Calculated properties

fluorinated monoclinic ZrO$_2$(-111) surface at a F coverage of 18.0 nm⁻², ligand transfer F* + BCl3 → Cl* + BFCl2, which hands Cl to a top Zr atom (originally bonded to 5 F and 3 O; already with 2 Cl in place of as many F), lateral cell area of 1.33 nm² by r2SCAN+rVV10 (remark: the starting surface has a lower form; the surface is metastable, as it has a lower form) → ΔE$_{ZPE}$ for the barrier measured from the adsorbed state 0.00 eV, ΔZPE of the transition state relative to the separated reactants 0.02 eV, zero-point correction to the adsorption energy before reaction 0.02 eV
the gas-phase dissociative ionization e⁻ + IrCl4 → IrCl3 + Cl⁺ + 2 e⁻ by CCSD(T)//ωB97X-D3(BJ) (remark: not checked against measurements) → thermodynamic energy threshold E$_{thr}$ at 0 K 15.06 eV
gaseous AlClBr2⁻, doublet, anion of: dibromochloroaluminium by ωB97X-D3(BJ) → E$_{ZPE}$ 0.091 eV
amorphous Si$_3$N$_4$ surface with 4.3 NH$_2$ nm⁻² and 4.3 NH nm⁻², reaction NH2* + APTES → C9H22NO3Si* + NH3 (APTES = (3-aminopropyl)triethoxysilane), 1.16 nm² periodic slab, gas held at 10 Pa by transition-state theory on r2SCAN+rVV10 (remark: this method missed its lab check on sticking probabilities; crowded by its periodic images; its edge-sharing tetrahedra may be unusually reactive; one patch of a glass that a learned potential made; the slab has a lower form; with estimated vibrations) → log10 of the frequency factor for reaction of the adsorbed molecule in s⁻¹ at 250 °C 13.9, log10 of the first-order rate constant for reaction of the adsorbed species, in s⁻¹, at 250 °C -2.0
Ga(tBu)3 adsorbed on bare Cu(111), molecular adsorbate, areal density 0.67 nm⁻² by rev-vdW-DF2 (remark: the same calculation in r2SCAN+rVV10 missed its lab check) → adsorption energy E$_{ads}$ (negative = exothermic) -0.84 eV
c-Si, iron in an interstitial position neighboring a substitutional gallium impurity, charge 0, spin 3/2, about C3v symmetry, nucleus: Si with 1 Ga at 2.33 Å and 3 Si at 2.34 Å, 4.82 Å from the atom with the most spin by r2SCAN on HSE06 geometries → site spin magnetisation (Voronoi-cell integration) 0.019 electrons
pristine CoSi$_2$(111) terminated by a complete Si–Co–Si triple layer, surface Co atom (bonded to 7 Si, and to Si of the adsorbate; 0.5 Å below the adsorbate-free surface's top heavy atom) beside reacted SiH4 (split into SiH3 (on Co) and H (on Co and Si)), adsorbate coverage of 0.91 per nm² by r2SCAN+rVV10 (remark: other products may be lower) → smallest bonded Co–Si distance 2.23 Å, max. Co-Si bond distance 2.40 Å, Co–Si bond length to the adsorbate 2.36 Å
NiSi$_2$ [#225], freestanding 0.45 nm thick membrane with (100) surface orientation, made, 3-atomic-layer slab, Si termination on both surfaces, 300 K, current ∥ [011] by RPBE on rescaled r2SCAN geometries (remark: not checked against measurements) → ballistic conductance per unit width 8.93 G₀/nm, area-specific ballistic conductance G$_{bal}$/A 1.52 ×10¹⁵ S/m², Sharvin conductance per unit area relative to the bulk value 2.55, conductivity relative to bulk at the same constant relaxation time 3.31
(10-10) slab in vacuum with 3 cation layers cleaved from bulk wurtzite AlN (space group P6_3mc), adsorbate-free by one-shot HSE06 on r2SCAN+rVV10 orbitals and geometries (remark: not checked against measurements; it may have no barrier to the lower form; only metastable; the k-mesh can miss a band edge) → average ionization potential of the two surfaces 6.49 eV, χ (mean of both faces) 2.67 eV, calculated band gap E$_g$ (counting any surface states) 3.82 eV
bare (0001) face of ruthenium, dicarbonyl(cyclopentadienyl)(ethyl)ruthenium adsorbed on a full inhibitor layer of butanethiol (bound by BuSH → C4H9S* + ½ H2; 5.7 per nm²), less one molecule per cell,, lateral cell area: 1.57 nm² by r2SCAN+rVV10 (remark: not checked against measurements) → E$_{ads}$ of the molecule (negative = bound) -0.60 eV
polar orthorhombic (Pca21) Hf$_{0.5}$Zr$_{0.5}$O$_2$ with Sc on 6.25% of the cation sites and compensating vacancies on 1.56% of the O sites, (111)-oriented film at 0% epitaxial strain, biaxial, one Hf$_{15}$Zr$_{15}$Sc$_2$O$_{63}$ special quasirandom structure, uniform switching in which polar layers become spacers and vice versa by PBEsol (remark: the same calculation in r2SCAN+rVV10 missed its lab check; real films switch at far lower fields) → homogeneous-switching coercive field from the path's steepest slope, forward 11.6 MV/cm, intrinsic coercive field from the maximum slope of the switching path, backward 10.6 MV/cm
GaN (wurtzite), Y content 8.33% of cation sites, (0001) film, biaxial strain ε = +1%, one quasi-random cation arrangement in a Ga$_{44}$Y$_4$N$_{48}$ cell by HSE06 on r2SCAN+rVV10 geometries (remark: this method missed its lab check) → calculated band gap E$_g$ (counting any defect levels) 3.06 eV